MACE-MPA-0 (machine-learned potential) predicts that a Mo_Nb center in Nb2TaC2 (No. 166) (1/14 substitution) has a substitution energy of 0.67 eV.
DFT (LDA) gives a Sb_Se center in Cd2MgSSe2 (No. 44) (1/10 substitution) (remark: doubtful: it includes the strain energy of another functional's geometry) a substitution energy of 2.56 eV.
DFT-HSE06 predicts that a Ta_Zr center (next to 8 In and 4 Zr) in In3AuZr4 (No. 123) (1/16 substitution) (remark: doubtful) has a substitution energy of 1.33 eV.
DFT (LDA) gives a Hf_Ti center (14-fold site) in ordered TiPtCuIn0.5Al0.5 (No. 115) (1/8 substitution) (remark: doubtful: it includes the strain energy of another functional's geometry) a substitution energy of -0.30 eV.
DFT-r2SCAN predicts that a Lu_Ba center (next to 12 Ba) in ordered Ba0.75Sr0.25 (No. 187) (1/27 substitution) has a substitution energy of 1.11 eV.
rev-vdW-DF2 predicts that C substituting for B (site 4 of 4) in W3CrB4 (P1) (1 in 16) (remark: doubtful: it includes the strain energy of another functional's geometry) has a substitution energy of 2.11 eV.
DFT-HSE06 predicts that an In_Al center in Al3Cu3Ni2 (No. 189) (1/9 substitution) has a substitution energy of 1.11 eV.
SevenNet-l3i5 (machine-learned potential) gives a N_O center in BiLa2O2 (No. 139) (1/10 substitution) a substitution energy of 3.76 eV.
DFT-r2SCAN gives a Mg_Mn center in BiMnO4 (No. 65) (1/4 substitution) a substitution energy of -0.96 eV.
DFT-PBEsol gives S substituting for B in BaIrRhB2 (I-4m2) (1 in 10) a substitution energy of -0.69 eV.
MACE-MPA-0 (machine-learned potential) predicts that a Mo_Ag center in wurtzite-stannite SnHgAg2Se4 (1/8 substitution) has a substitution energy of 1.33 eV.
DFT-PBEsol predicts that an In_Si center in Ni3Mn2Si (No. 194) (1/6 substitution) has a substitution energy of 2.45 eV.
DFT (LDA) predicts that an Y_W center in C40 WSi2 (1/9 substitution) (remark: doubtful: it includes the strain energy of another functional's geometry) has a substitution energy of 0.88 eV.
PET-OMAD-S (machine-learned potential) predicts that a Zn_In center (site 2 of 2) in In2IrBa (No. 160) (1/16 substitution) has a substitution energy of 0.27 eV.
DFT-PBEsol gives a Cu_Zn center (site 2 of 3) in SnZn4Au3Ba2 (No. 21) (1/12 substitution) a substitution energy of 0.53 eV.
DFT-HSE06 predicts that a Si_Al center (4-fold site) in Al3ZnAg4La2 (No. 21) (1/9 substitution) has a substitution energy of -0.02 eV.